Calculated properties

[HISS] Si4O5N2/Si(001) interface, Si dangling bond (backed by three Si, a model of the Pb1 centre) with added S near the interface, 1.1 angstroms inside the silicon from interface 2 (remark: one site in one model; the site was built around H, so may be tight; a lower structure may be missing; the passivant also bonds to other atoms; not checked against measurements): binding energy (positive if bound) relative to a free S atom (charge +1 before and after) = 2.90 eV, binding energy (positive if bound) relative to a free S atom (charge 0 before and after) = 2.38 eV, binding energy (positive if bound) relative to a free S atom (charge -1 before and after) = 2.81 eV, binding energy (positive if bound) relative to a free S atom (Fermi level at the VBM of Si) = 2.90 eV, binding energy (positive if bound) relative to a free S atom (Fermi level at mid-gap of Si) = 2.42 eV, binding energy (positive if bound) relative to a free S atom (Fermi level at the CBM of Si) = 2.74 eV
[r²SCAN] a Si dangling bond (backed by three O) with added S near the interface of SiO2 on Si0.75Ge0.25(110) strained to Si, 4.3 Å into the amorphous SiO2 from interface 2 (remark: one site in one model; the site was built around H, so may be tight; a lower structure may be missing; not checked against measurements): binding energy (positive if bound) relative to a free S atom (charge 0 before and after) = 3.66 eV, binding energy (positive if bound) relative to a free S atom (Fermi level at the VBM of Si0.75Ge0.25) = 3.36 eV, binding energy (positive if bound) relative to a free S atom (Fermi level at mid-gap of Si0.75Ge0.25) = 3.86 eV, binding energy (positive if bound) relative to a free S atom (Fermi level at the CBM of Si0.75Ge0.25) = 4.15 eV
[HSE] defect complex of an oxygen vacancy and an added sulfur atom near the a-HfO2/a-SiO2 heterointerface, at a depth of 1.2 Å in amorphous HfO2 from interface 1 (remark: one site in one model; the defect moves or rebonds away from this site; includes a wider rearrangement of the stack; an unsure charge correction; not checked against measurements): binding energy (positive if bound) relative to a free S atom (charge +1 before and after) = 3.73 eV
[r²SCAN] defect complex of an oxygen vacancy and an added sulfur atom near the a-Al2O3/a-InGa3Zn2O8 heterointerface, at a depth of 0.7 Å in amorphous Al2O3 from interface 1 (remark: one site in one model; a lower state of another sort isn't counted; a lower structure may be missing; the passivant doesn't stay bonded at the defect; includes a wider rearrangement of the stack; an unsure charge correction; not checked against measurements): binding energy (positive if bound) relative to a free S atom (Fermi level at the VBM of amorphous InGa3Zn2O8) = 6.10 eV